Calculated properties

marcasite-type RuSb2 (space group Pnnm), (110) surface, ending in Sb over Sb and 2 Ru, from the bulk band edges; HSE06; E_vac − E_CBM: 4.38 eV
(10-11)-oriented Sr5V3O12F surface (space group P63/m), top layer a half-occupied layer of O, then Sr, O, a half-occupied layer of O and SrVO, from the bulk band edges; r²SCAN; E_vac − E_CBM: 1.92 eV
K3BP2 (space group C2/c), (001) surface, ending in K over P, from the bulk band edges; r2SCAN+rVV10; E_vac − E_CBM: 0.45 eV
barium magnesium phosphide Ba2Mg2P3 (space group C2/m), (10-1) facet, top layer Mg, then BaP, from the bulk band edges; HSE06; E_vac − E_CBM: 2.20 eV
BaLa2S4 (space group Pnma), (100) surface, ending in Ba over S, from the bulk band edges; r2SCAN+rVV10; E_vac − E_CBM: 2.29 eV
hexagonal LaBr3 (space group P63/m), (10-10) surface, ending in Br over Br and La, from the bulk band edges; HSE06; E_vac − E_CBM: 3.24 eV
Sr3Sn2O7 (space group I4/mmm), (110) surface, ending in half a plane of O over Sr3Sn2O3, from the bulk band edges; r²SCAN; E_vac − E_CBM: 3.44 eV
(001)-oriented PrSc3(BO3)4 surface (space group C2/c), top layer O, then O and B, from the bulk band edges; HSE06 (remark: 4f levels left out); E_vac − E_CBM: 1.54 eV
gadolinium aluminum oxide GdAlO3 (space group R-3c), (10-14) facet, top layer O, then GdAlO, from the bulk band edges; HSE06; E_vac − E_CBM: 1.30 eV
(110)-oriented Ag2Ga2Te3Se surface (space group C2), top layer Se, then Ga, from the bulk band edges; r2SCAN+rVV10; E_vac − E_CBM: 4.60 eV
(101)-oriented melilite-type Sr2ZnGe2O7 surface, top layer O (out of GeO), then Sr, O, O, Ge (out of GeO) and O, from the bulk band edges; r²SCAN; E_vac − E_CBM: 2.45 eV
(100)-oriented CaTaO2N surface (space group Pmc21), top layer a half-occupied layer of CaO, then O, from the bulk band edges; HSE06; E_vac − E_CBM: 2.35 eV
thallium chromium oxide TlCrO3 (space group Pnma), (010) facet, top layer TlO, then O, from the bulk band edges; r2SCAN+U; E_vac − E_CBM: 4.48 eV
macedonite (PbTiO3), (100) facet, top layer PbO, then TiO2, from the bulk band edges; HSE06; E_vac − E_CBM: 1.90 eV
calcium tantalum oxide CaTa2O6 (space group C2/m), (10-1) facet, top layer O, then O and TaO, from the bulk band edges; HSE06; E_vac − E_CBM: 2.41 eV
(01-18)-oriented ordered Mg0.5Zn0.5Te surface (space group R3m), top layer MgZnTe2, then MgZnTe2, from the bulk band edges; r2SCAN+rVV10; E_vac − E_CBM: 3.84 eV